First-principles data

Q: What does hybrid DFT (HSE06) give for a Si dangling bond (O_3≡Si•) near the nitrided SiO2/Si(001) interface (depth 5.9 Å in a-SiO2 from interface 1, Fermi level at the Si valence-band maximum, referenced to H2 molecules) (remark: one site in one model; not checked against measurements)?
A: The formation energy relative to the H-passivated site (q = +1) is 1.66 eV, the formation energy relative to the H-passivated site (q = 0) is 1.84 eV and the formation energy relative to the H-passivated site (q = -1) is 3.69 eV.

Q: What does detailed balance with unit sticking on optB88-vdW//rev-vdW-DF2 give for CH3C(CH2)OH on Cu(111) (remark: the same calculation in rev-vdW-DF2 missed its lab check on binding energies)?
A: The lg(k_des/s⁻¹) at T = 200 °C is 9.7, the lg(k_des/s⁻¹) at T = 300 °C is 10.8 and the lg(k_des/s⁻¹) at T = 400 °C is 11.5.

Q: What does hybrid DFT (HSE06) give for H_i in zincblende aluminium arsenide (most stable configuration on the diffusion path) (remark: not checked against measurements)?
A: The P_min (q = -1, E_F at VBM), lowest principal value of the elastic dipole tensor P_ij (P > 0 for expansion) is -2.1 eV, the second-largest principal value of the elastic dipole tensor P_ij at q = -1 with the Fermi level at the valence band edge (positive sign for expansion) is 0.7 eV and the largest elastic dipole eigenvalue at charge -1, Fermi energy at the valence-band maximum (positive if the lattice expands) is 1.7 eV.

Q: What does LAK on r2SCAN geometries give for an In atom (bonded to 6 O; 3.69 Å from the defect) at an O vacancy (charge 0; the missing O was bonded to 3 In; nearest metals In at 1.4 Å, In at 2.1 Å, In at 2.4 Å, In at 3.3 Å and In at 3.3 Å) in amorphous InZnO_x (In/Zn = 2/1) (remark: such values missed their lab check, which had only other elements; a learned potential made the glass)?
A: The ¹¹⁵In NQCC (C_Q) is -157 MHz.

Q: What does r2SCAN+rVV10 on rescaled rev-vdW-DF2 geometries give for Rh(111) with one top-layer Rh atom replaced by Zn (remark: the same calculation in rev-vdW-DF2 missed its lab check on pure metals; the slab may have a lower magnetic state)?
A: The formation energy of substitutional Zn on the Rh site (referenced to the elemental solids) is -1.06 eV and the segregation energy relative to the equivalent site 4.3 Å below the surface (negative if this site is favored) is -0.72 eV.

Q: What does rev-vdW-DF2 give for the reaction HiPr-amd* → iPr-amd* + H* on Si-terminated CoSi2(111) (HiPr-amd: N,N'-diisopropylacetamidine, iPr-amd: N,N'-diisopropylacetamidinate) (remark: the barrier may be too low, as DFT didn't follow the whole path)?
A: The r(N···H) of the scissile bond in the transition structure is 1.59 Å, the absolute value of the transition-state imaginary frequency, frozen slab is 780 1/cm, the q_Bader(ads) at the TS is -0.62 e and the ΔZPE‡ (forward) is -0.24 eV.

Task: estimate the r2SCAN + Boltzmann transport with a constant mean free path result for In3Te4 (R-3m, #166) (at the r2SCAN equilibrium geometry) (remark: this method missed its lab check; without dispersion, so weakly bound layers or chains may lie too far apart; so anisotropic that a polycrystal's value can lie far from the mean).
Answer: n_H(295 K) from the magnitude of the mean Hall coefficient 0.243 ×10²² cm⁻³ and μ_H/λ at 295 K (mean free path λ in nm) 6.05 cm²/(V s)

Task: estimate the DFT (r2SCAN) result for an O atom (bonded to 2 In and 1 Ga; 3.47 Å from the defect) at an O vacancy holding one H (charge -1; as H on metal; the missing O was bonded to 2 In and 2 Zn; nearest metals Zn at 1.9 Å, In at 2.0 Å, In at 2.5 Å, Zn at 2.8 Å and In at 3.5 Å) in amorphous InGaZnO4 (cooled at 270 K/ps) (remark: not checked against measurements; a learned potential made the glass; metals trap two of the electrons, and in HSE06 such forms are almost never as stable as charge +1; includes a lasting rearrangement of the glass; without the cell's charged background, about 0.2 eV higher per unit of positive charge; with the core hole its sign may differ).
Answer: O 1s binding energy shift in the initial-state approximation, relative to the O mean in the pristine film -0.08 eV and initial-state oxygen 1s core-electron binding energy minus that of the same atom without the defect -0.21 eV

Q: What does rev-vdW-DF2 give for the band of the C-C stretch of CH3 bonded to C (one mode per cell) at the reacting site after the step O-H* + Hf(MeCp)2Me(OMe) → O-Hf(MeCp)2(OMe)* + CH4 on hydroxylated α-Al2O3(0001), with 15.3 bridging OH per nm² (1.4 nm² cell) (remark: not checked against measurements; the product may have lower forms)?
A: The out-of-plane IR intensity per cell is 0.0 km/mol.

Q: What does a mean-field microkinetic model on optB88-vdW//rev-vdW-DF2 (worse than guessing on published processes) give for two-step (AB) thermal ALD of Ru on single-crystal Ru(0001), A = RuOF4, B = N2H4 (doses: 10 Pa for 2 s then 100 Pa for 10 s, with 5 s purges) (remark: this model missed its lab check; the window has gaps; near this end, the outcome rests on a by-product's vapour pressure, which is very unsure)?
A: The ALD window start temperature (temperature scan 50 to 400 °C) is 175 °C.

Q: What does r2SCAN + spin-orbit coupling give for NiYP (P63/mmc, #194) (at the r2SCAN equilibrium geometry)?
A: The ρλ along the a axis at constant λ is 14.8 ×10⁻¹⁶ Ω m², the product of bulk resistivity and electron mean free path for current along c, with constant mean free path is 20.6 ×10⁻¹⁶ Ω m² and the constant-mean-free-path ρλ (harmonic mean over the three principal axes) is 16.3 ×10⁻¹⁶ Ω m².

Q: What does PBE0-D3(BJ)//ωB97X-D3(BJ) give for gaseous B(OMe) (name: methoxoboron) (remark: not checked against measurements)?
A: The first vertical ionization energy is 9.13 eV and the adiabatic IE is 8.82 eV.

Task: estimate the transition-state theory on rev-vdW-DF2//r2SCAN+rVV10 result for the reaction Ru(dmbd)(CO)2* + H2 → Ru(dmbd)(CO)2(H2) (which leaves the surface) on amorphous Si3N4 with 4.3 NH2 and 4.3 NH per nm², carrying the product of Ru(dmbd)(CO)3 → Ru(dmbd)(CO)2* + CO (1.16 nm² surface unit cell, gas-phase pressure of 10 Pa) (remark: not checked against measurements; its edge-sharing tetrahedra may be unusually reactive; one patch of a glass that a learned potential made; the slab has a lower form).
Answer: Arrhenius activation energy referenced to the adsorbed state at 250 °C 1.05 eV, log10 of the surface reaction rate constant relative to the adsorbed state, k in s⁻¹, T = 250 °C 3.0, common logarithm of the rate coefficient for the reverse process (per second) at 250 °C 8.7 and log10 of the reactive sticking coefficient at 250 °C -10.2

Task: estimate the r2SCAN+rVV10//PBE0-D3(BJ) result for the gas-phase reaction CH2NH → HCN + H2 (remark: not checked against measurements).
Answer: reaction enthalpy at 298 K 59.1 kJ/mol

Task: estimate the r2SCAN-D4/SMD//B3LYP-D4 result for the aqueous cleavage of the Si-O bond of Si(OSi(OH)3)2(OH)-OSi(OH)3 (a cluster model of SiO2) by F⁻ (microsolvated by 3 extra waters, 1 mol/L etchant, associative route) (remark: this method missed its lab check; the change with temperature is unreliable).
Answer: log10 k (Eyring, per bond, k in s⁻¹, 80 °C, 1 M etchant) 3.5

Task: estimate the ωB97M-V//ωB97X-D3(BJ) result for O atom elimination from HfOI2 upon gas-phase electron capture to leave the HfI2⁻ anion (remark: not checked against measurements).
Answer: 0 K thermochemical limit for the reaction 5.85 eV